Computed values

Formula  System  Theory  Remark  Result
amorphous InGaZnO4 cooled from the melt at 3 K/ps  In atom (bonded to 6 O; 3.77 Å from the defect) at an O vacancy holding one H (charge -1; as H on metal; the missing O was bonded to 1 Ga and 2 Zn; nearest metals Ga at 1.8 Å, Zn at 2.0 Å, Zn at 2.7 Å, Ga at 3.0 Å and Ga at 3.3 Å)  LAK on r2SCAN geometries  such values missed their lab check, which had only other elements; a learned potential made the glass; metals trap two of the electrons, and in HSE06 such forms are almost never as stable as charge +1; includes a lasting rearrangement of the glass; the sign means little, as η is near 1  C_Q (e²qQ/h) of ¹¹⁵In -119 MHz
amorphous InGaO_x (In/Ga = 3/1)  In atom (bonded to 6 O; 3.84 Å from the defect) at an O vacancy (charge 0; the missing O was bonded to 1 In and 2 Ga; nearest metals Ga at 1.6 Å, Ga at 1.9 Å, In at 2.0 Å, Ga at 3.2 Å and In at 3.2 Å)  HSE06 on r2SCAN geometries  such values missed their lab check, which had only other elements; a learned potential made the glass  C_Q (e²qQ/h) of ¹¹⁵In -197 MHz
amorphous InZnO_x (In/Zn = 1/1)  In atom (bonded to 5 O; to 4 O without the defect; 3.93 Å from the defect) at an O vacancy holding one H (charge -1; as H on metal; the missing O was bonded to 2 In and 1 Zn; nearest metals In at 1.9 Å, Zn at 2.1 Å, In at 2.2 Å, In at 3.2 Å and Zn at 3.6 Å)  DFT (r2SCAN)  such values missed their lab check, which had only other elements; a learned potential made the glass; the structure isn't a minimum in HSE06; it may ionize in a larger cell; metals trap two of the electrons, and in HSE06 such forms are almost never as stable as charge +1  C_Q (e²qQ/h) of ¹¹⁵In -303 MHz; EFG tensor asymmetry 0.33
amorphous InZnO_x (In/Zn = 5/1)  In atom (bonded to 6 O; 2.63 Å from the defect) at interstitial H (charge +1; as a hydroxyl; nearest metals In at 2.6 Å, In at 2.7 Å, In at 2.7 Å, In at 2.8 Å and In at 3.0 Å)  LAK on r2SCAN geometries  such values missed their lab check, which had only other elements; a learned potential made the glass  C_Q (e²qQ/h) of ¹¹⁵In -74 MHz
non-crystalline In–Ga–Zn oxide with [In]:[Ga]:[Zn] = 3:1:2  In atom (bonded to 5 O at 2.07 to 2.26 Å), quenched sample no. 2, free of defects  LAK on r2SCAN geometries  such values missed their lab check, which had only other elements; a learned potential made the glass  C_Q (e²qQ/h) of ¹¹⁵In 227 MHz
am-In2O3  In atom (bonded to 4 O; 2.75 Å from the defect) at an O vacancy holding two H (charge +2; as one H on metal and a hydroxyl; the missing O was bonded to 4 In; nearest metals In at 1.9 Å, In at 2.2 Å, In at 2.3 Å, In at 2.5 Å and In at 3.7 Å)  DFT (r2SCAN)  such values missed their lab check, which had only other elements; a learned potential made the glass; the sign means little, as η is near 1  C_Q (e²qQ/h) of ¹¹⁵In 187 MHz; EFG tensor asymmetry 0.92
amorphous In-Zn oxide (In:Zn = 1:3)  In atom (bonded to 5 O at 2.08 to 2.33 Å), defect-free, quenched sample 3  LAK on r2SCAN geometries  such values missed their lab check, which had only other elements; a learned potential made the glass  C_Q (e²qQ/h) of ¹¹⁵In -271 MHz
non-crystalline In–Ga–Zn oxide with [In]:[Ga]:[Zn] = 2:1:1  In atom (bonded to 5 O; 3.14 Å from the defect) at an O vacancy holding one H (charge -1; as H on metal; the missing O was bonded to 1 In, 1 Ga and 1 Zn; nearest metals In at 2.2 Å, In at 2.6 Å, Ga at 3.3 Å, Zn at 3.6 Å and Ga at 3.8 Å)  DFT (r2SCAN)  such values missed their lab check, which had only other elements; a learned potential made the glass; it may ionize in a larger cell; metals trap two of the electrons, and in HSE06 such forms are almost never as stable as charge +1; includes a lasting rearrangement of the glass  C_Q (e²qQ/h) of ¹¹⁵In 307 MHz; EFG tensor asymmetry 0.84
non-crystalline In–Ga–Zn oxide with [In]:[Ga]:[Zn] = 3:2:1  In atom (bonded to 5 O at 2.08 to 2.32 Å), quenched sample no. 1, free of defects  HSE06 on r2SCAN geometries  such values missed their lab check, which had only other elements; a learned potential made the glass  C_Q (e²qQ/h) of ¹¹⁵In -307 MHz
non-crystalline In–Ga–Zn oxide with [In]:[Ga]:[Zn] = 3:1:1  In atom (bonded to 5 O; 2.74 Å from the defect) at interstitial H (charge -1; as a hydroxyl; nearest metals In at 2.5 Å, Zn at 2.7 Å, In at 2.7 Å, In at 2.8 Å and Zn at 3.1 Å)  LAK on r2SCAN geometries  such values missed their lab check, which had only other elements; a learned potential made the glass; it may ionize in a larger cell; metals trap two of the electrons, and in HSE06 such forms are almost never as stable as charge +1  C_Q (e²qQ/h) of ¹¹⁵In 183 MHz
non-crystalline In–Ga–Zn oxide with [In]:[Ga]:[Zn] = 2:1:2  In atom (neighbours O at 2.14, 2.16, 2.16, 2.23 and 2.27 Å; H at 1.92 Å; nearest metal Zn at 3.08 Å; 1.92 Å from the defect) at an O vacancy holding one H (charge -1; as H on metal; the missing O was bonded to 2 In and 2 Zn; nearest metals Zn at 2.0 Å, In at 2.1 Å, In at 2.3 Å, Zn at 2.4 Å and Ga at 2.7 Å)  HSE06 on r2SCAN geometries  such values missed their lab check, which had only other elements; a learned potential made the glass; it may ionize in a larger cell; metals trap two of the electrons, and in HSE06 such forms are almost never as stable as charge +1  C_Q (e²qQ/h) of ¹¹⁵In 192 MHz; EFG tensor asymmetry 0.85
amorphous InZnO_x (In/Zn = 2/1)  In atom (bonded to 6 O at 2.12 to 2.39 Å), quenched sample no. 2, free of defects  r2SCAN with semicore states  such values missed their lab check, which had only other elements; a learned potential made the glass  C_Q (e²qQ/h) of ¹¹⁵In 234 MHz